First-principles data

Au3Cd in Pm-3m; DFT (r2SCAN); electron-phonon coupling constant λ: 0.375; electronic MFP λe (T = 300 K): 14.27 nm
Ca2Al2O5 in Fmmm; SevenNet-l3i5 (machine-learned potential); formation enthalpy: -3.0 eV/atom [experiment: Ca2Al2O5 (amorphous): formation enthalpy -695 kcal/mol (298 K, glass)]
La2YO3 in P-3m1, -1.2% biaxial strain in the (0001) plane; DFT (r2SCAN); lattice parameter a: 3.472 Å; lattice parameter c: 9.096 Å; density: 7.252 g/cm^3; mean NN distance: 2.434 Å; shortest O–X distance (X in the first shell): 2.331 Å; longest O–neighbour distance in the first coordination sphere: 2.696 Å
Al₂H₅F in No. 5; DFT-PBEsol; cell volume per atom: 9 A^3/atom
Hf₂H₄Se₃S in No. 8; DFT (LDA) (remark: doubtful: it includes the strain energy of another functional's geometry); formation enthalpy: -0.9 eV/atom
Sc3C2 in P-3m1; hybrid DFT (HSE06); formation enthalpy: -0.6 eV/atom
Cu₄Ru in No. 166; hybrid DFT (HSE06); computed VBM–CBM gap: 0.0 eV
Hf₂MgC in No. 160; MS-B86bl; computed VBM–CBM gap: 0.0 eV